Simulation summary

B19 MoIr (Pmma, no. 51), ε = -3% along [001], all other strain components zero; MACE-MPA-0 (machine-learned potential); lowest zone-centre optic mode frequency (negative when imaginary) 108.2 cm^-1
BaNb2O6 (P4/mmm); DFT (r2SCAN) (remark: doubtful); electron effective mass m* 0.44 mₑ
tetragonal Au<sub>3</sub>AgCu<sub>2</sub> (P4/mmm, no. 123); hybrid DFT (HSE06); electronic DOS in a window of about ±0.2 eV centered on the Fermi energy 0.236 states/eV per atom
Sc3InN4 (Pm-3m), -3% uniaxial strain along [111], other dimensions held; mBJ; calculated band gap 1.21 eV
hexagonal Ti<sub>3</sub>ZrC<sub>4</sub> (P-6m2, no. 187), constrained to the Hf<sub>3</sub>ZrC<sub>4</sub> lattice; rSCAN; electronic DOS in a window of about ±0.2 eV centered on the Fermi energy 0.219 states/eV per atom
Sc3AlN (P63/mmc); MACE-MPA-0 (machine-learned potential) (remark: without LO-TO splitting); top zone-centre optical mode 594 cm^-1
rhombohedral Pb<sub>2</sub>Hg<sub>2</sub>Se<sub>3</sub>Te (R3m, no. 160); SOGGA; calculated min. direct gap 0.552 eV
zinc-blende InSb (F-43m), +2.4% uniaxial strain along [001]; PET-OMat-S (machine-learned potential); average lattice thermal conductivity at 300 K 11.03 W/m-K; lattice thermal conductivity κ<sub>⊥</sub> (normal to c) at 300 K 10.71 W/m-K; phonon thermal conductivity along the c-axis at 300 K 11.67 W/m-K; mean phonon thermal conductivity κ<sub>ph</sub> at 300 K, excluding phonon-isotope scattering 11.08 W/m-K [experiment: unstrained InSb (F-43m): thermal conductivity = 0.166 W/(cm K) (298 K), thermal conductivity = 16 W/(m K) (300 K, lattice part); unstrained InSb (sphalerite, F-43m): thermal conductivity = 16 W/(m K) (300 K)]
CuAl4Si (R-3m), on the lattice of PtAl4Si; DFT (r2SCAN); electronic DOS in a window of about ±0.2 eV centered on the Fermi energy 0.289 states/eV per atom; polarization-averaged intraband plasma energy 6.312 eV; in-plane Drude plasma frequency 6.924 eV; free-carrier plasma energy in the c direction 4.861 eV; ρ<sub>0λ</sub> averaged over transport directions 12.33 10⁻¹⁶ Ω m²; resistivity–mean free path product in the basal plane 10.51 10⁻¹⁶ Ω m²
rhombohedral rubidium hexachlorozirconate (Rb<sub>2</sub>ZrCl<sub>6</sub>) (R-3, no. 148), (11-20) biaxial strain, ε = +3.6%; r2SCAN+D3(BJ); cell parameter along the c axis 18.10 Å; density 2.918 g cm⁻³; mean nearest-neighbour distance 2.698 Å; shortest center-to-vertex distance in the Zr coordination polyhedron 2.471 Å; longest Zr bond length in the first coordination shell 2.482 Å; out-of-plane strain ε<sub>⊥</sub> for the (11-20) orientation -1.937 % [experiment: unstrained Rb2ZrCl6 (Fm-3m): density = 2.94 g/cm³ (298 K)]
orthorhombic ScIrCu (Cmcm, no. 63); DFT (LDA); electronic DOS in a window of about ±0.2 eV centered on the Fermi energy 0.499 states/eV per atom
Ca2La4Sn2CN (I4/mmm); SevenNet-l3i5 (machine-learned potential) (remark: without LO-TO splitting); top zone-centre optical mode 332 cm^-1
tetragonal InGaAlBN<sub>4</sub> (I-4, no. 82); PBE0; calculated min. direct gap 3.859 eV
CaAs2 (P21/m); MACE-MPA-0 (machine-learned potential); E<sub>f</sub> -0.73 eV per atom
monoclinic In<sub>2</sub>Ge<sub>2</sub>ScGaTe<sub>6</sub> (C2, no. 5); PET-MAD-S 1.6 (machine-learned potential); lowest zone-centre optic mode frequency (negative when imaginary) -63.81 cm^-1
GeSi3C4 (P-4m2), +3% uniaxial strain along [001], other dimensions held; GFN1-xTB (tight binding); energy relative to the unstrained structure 10.01 meV atom⁻¹; stress along the uniaxial loading direction (positive for tension) 9.165 GPa
trigonal Hf<sub>6</sub>CNO (P312, no. 149); WC; electronic DOS in a window of about ±0.4 eV centered on the Fermi energy 0.692 states/eV per atom
monoclinic Sr<sub>2</sub>ZrTiO<sub>6</sub> (C2/m, no. 12), (001) biaxial strain, ε = +0.8%; MACE-MPA-0+D3(BJ) (machine-learned potential); energy relative to the unstrained structure 1.527 meV atom⁻¹; mean in-plane stress (negative in compression) 2.318 GPa
tetragonal InGeGaTe<sub>3</sub> (I4mm, no. 107); DFT (r2SCAN); E<sub>f</sub> -0.19 eV per atom
orthorhombic Ag<sub>10</sub>PtAu (Fmmm, no. 69), (100) biaxial strain, ε = +3%; SOGGA (remark: doubtful); energy relative to the unstrained structure 18.28 meV atom⁻¹
monoclinic MgLa<sub>2</sub>GeO<sub>6</sub> (C2/m, no. 12); DFT-PBEsol; compression modulus 160 GPa
orthorhombic Pb<sub>3</sub>Si<sub>5</sub> (Pmm2, no. 25); PET-MAD-S 1.6 (machine-learned potential); mean atomic volume 27.0 Å³/atom
trigonal AuAl<sub>3</sub>P<sub>4</sub> (P3m1, no. 156); SG4 (remark: without LO-TO splitting); top zone-centre optical mode 443 cm^-1
tetragonal ZrHfNi<sub>2</sub>Ge<sub>4</sub> (P4mm, no. 99); MACE-MPA-0 (machine-learned potential); lowest zone-centre optic mode frequency (negative when imaginary) 88.14 cm^-1
Cu3PO4 (P-3m1); r2SCAN+D3(BJ); lowest zone-centre optic mode frequency (negative when imaginary) 15.57 cm^-1
orthorhombic CsRb<sub>3</sub>Cu<sub>2</sub>O<sub>4</sub> (Amm2, no. 38); DFT-PBEsol (remark: without LO-TO splitting); top zone-centre optical mode 764 cm^-1
cubic BeZn<sub>3</sub>S<sub>4</sub> (P-43m, no. 215); PET-OMat-S (machine-learned potential); lowest zone-centre optic mode frequency (negative when imaginary) 93.98 cm^-1
tetragonal Sc<sub>2</sub>HfCo<sub>3</sub> (P4/mmm, no. 123); PBEsol+DMFT; highest long-lived on-site d-electron moment in the paramagnetic (PM) phase 0.349 Bohr magnetons; largest unscreened (instantaneous) d-shell local moment 1.454 Bohr magnetons; quasiparticle mass enhancement 1.632
hexagonal TiZn<sub>3</sub> (P6<sub>3</sub>/mmc, no. 194), constrained to the ZrZn<sub>3</sub> lattice; MS2; calculated band gap 0.00 eV
hexagonal TiGe (P-6m2, no. 187), constrained to the SnGe lattice; MS-B86bl; magnetic moment per atom 0.25 μB per atom
rhombohedral Cd<sub>3</sub>Hg<sub>2</sub>S<sub>3</sub>Se<sub>2</sub> (R3m, no. 160); PET-OMat-S (machine-learned potential) (remark: without LO-TO splitting); top zone-centre optical mode 265 cm^-1
InAlTe3 (R3c); PET-OMAD-S (machine-learned potential); elastic stiffness coefficient c<sub>44</sub> 10.63 GPa; Poisson's ratio (Hill) 0.369; polycrystalline longitudinal sound velocity 3.420 km/s; transverse sound velocity v<sub>t</sub> of the polycrystalline aggregate 1.558 km/s; Debye temperature derived from elastic moduli 170.3 K